Computed values

orthorhombic (Pca2_1) Hf0.5Zr0.5O2(001) ferroelectric capacitor with Ta-terminated TaC(111) electrodes at zero bias, 8 cation planes thick, ordered alloy, rock-salt TaC strained to fit the film, abrupt single-domain model, polarization counted from cubic fluorite, at the interface that the polarization points toward by r²SCAN+rVV10 (remark: not checked against measurements) => areal density of contacts between oxygen in the film and tantalum in the electrode 10.1 per nm², smallest interatomic separation between film-side O and electrode-side Ta 2.09 Å, mean contact distance d(O_film–Ta_electrode) 2.21 Å, areal density of contacts between hafnium in the film and tantalum in the electrode 15.1 per nm², smallest interatomic separation between film-side Hf and electrode-side Ta 2.93 Å, mean contact distance d(Hf_film–Ta_electrode) 3.41 Å
zero-bias MIM junction of FE ZrO2(001) (Pca2_1) with Ta(110) on both sides, 8 cation planes thick, bcc Ta strained to fit the film, abrupt single-domain model, polarization counted from cubic fluorite, at the interface that the polarization points away from by r²SCAN+rVV10 (remark: not checked against measurements) => areal density of contacts between oxygen in the film and tantalum in the electrode 22.5 per nm², smallest interatomic separation between film-side O and electrode-side Ta 2.12 Å, mean contact distance d(O_film–Ta_electrode) 2.20 Å, areal density of contacts between zirconium in the film and tantalum in the electrode 28.8 per nm², smallest interatomic separation between film-side Zr and electrode-side Ta 2.94 Å, mean contact distance d(Zr_film–Ta_electrode) 3.58 Å